Calculated properties

compound, case, theory, energy difference ΔE with respect to the unstrained lattice [meV/atom], σ_uniaxial (tensile > 0) [GPa]
sphalerite-type CdTe, uniaxially strained by +2.4% along [001], PET-OMat-S+D3(BJ) (machine-learned potential), 1.150, 0.487